DFT results

Within rVV10, In₂Ga₂TeSe₂S (Cm, No. 8) is found to have a Voigt–Reuss–Hill shear modulus of 14.61 GPa, a VRH Young's modulus of 37.13 GPa, a highest zone-center phonon frequency of the computed cell of 261.9 cm⁻¹, an energy of mixing ΔE_mix (reference states: In₄TeSe₂S and Ga₄TeSe₂S, both in space group Cm) of 12.17 meV/atom and a Poisson's ratio (Voigt–Reuss–Hill average) of 0.271.